Calculated properties

collision-limit rate theory on ωB97M-V//ωB97X-D3(BJ) gives the ligand redistribution ScCl3(g) + In(CH3)3(g) → Sc(CH3)Cl2(g) + In(CH3)2Cl(g) (remark: not checked against measurements; no saddle was found, and the real rate may be far lower; the pair may be trapped as a complex) a base-10 logarithm of an upper bound on the probability of reaction per collision (100 °C, high-pressure limit) of -6.6, a base-10 logarithm of an upper bound on the probability of reaction per collision (200 °C, high-pressure limit) of -5.0, a base-10 logarithm of an upper bound on the probability of reaction per collision (300 °C, high-pressure limit) of -4.0 and a base-10 logarithm of an upper bound on the probability of reaction per collision (400 °C, high-pressure limit) of -3.3.
collision-limit rate theory on ωB97M-V//ωB97X-D3(BJ) gives the ligand redistribution TaH3I2(g) + AlH3(g) → TaH4I(g) + AlH2I(g) (remark: not checked against measurements; no saddle was found, and the real rate may be far lower; one step's saddle wasn't found in DFT; the pair may be trapped as a complex) a base-10 logarithm of an upper bound on the probability of reaction per collision (100 °C, high-pressure limit) of -4.2, a base-10 logarithm of an upper bound on the probability of reaction per collision (200 °C, high-pressure limit) of -3.2, a base-10 logarithm of an upper bound on the probability of reaction per collision (300 °C, high-pressure limit) of -2.5 and a base-10 logarithm of an upper bound on the probability of reaction per collision (400 °C, high-pressure limit) of -2.0.
collision-limit rate theory on ωB97M-V//ωB97X-D3(BJ) gives the gas-phase ligand exchange Sc(Me-amd)Cp2 + AlH3 → ScH(Me-amd)Cp + AlH2Cp (Me-amd: N,N'-dimethylacetamidinate) (remark: not checked against measurements; no saddle was found, and the real rate may be far lower; the pair may be trapped as a complex) a base-10 logarithm of an upper bound on the probability of reaction per collision (100 °C, high-pressure limit) of -13.7, a base-10 logarithm of an upper bound on the probability of reaction per collision (200 °C, high-pressure limit) of -10.4, a base-10 logarithm of an upper bound on the probability of reaction per collision (300 °C, high-pressure limit) of -8.3 and a base-10 logarithm of an upper bound on the probability of reaction per collision (400 °C, high-pressure limit) of -6.7.